{"formula": "tetragonal Na3BrI2", "sg": "I4/mmm", "case": "(110) surface, 9.4 Å thick film", "xc": "r2SCAN meta-GGA", "E_surf [J/m2]": 0.13}
{"formula": "TiBi2", "sg": "Fddd", "case": "(010) surface, 5.1 Å film", "xc": "r2SCAN+D3(BJ)-ATM", "work function [eV]": 4.11}
{"formula": "HfRh4Ga3", "sg": "P4/mmm", "case": "Zn substituting for Ga (site 2 of 3), 1 in 12", "xc": "HSE06 hybrid DFT", "D(E) averaged from about 0.4 eV below to about 0.4 eV above EF [states/eV per atom]": 0.247}
{"formula": "Pt3In", "sg": "P63/mmc", "xc": "HISS", "D(E) averaged from about 0.4 eV below to about 0.4 eV above EF [states/eV per atom]": 0.548}